Calculations on a surface Mo atom (bonded to O and 10 Mo, and to O of the adsorbate; 1.1 Å below the adsorbate-free surface's top heavy atom) beside reacted HCOOH (split into CHO2 (on Mo) and H (on O)) on Mo(110), with half a layer of O in threefold hollows (2×1) (coverage 0.89 per nm²) with r2SCAN+rVV10 (remark: other products may be lower) yield a bond distance R(Mo–O) of 2.07 Å, a smallest bonded Mo–Mo distance of 2.62 Å, a largest bonded Mo–Mo distance of 3.28 Å and a Mo(surface)-O(adsorbate) bond distance of 2.18 Å.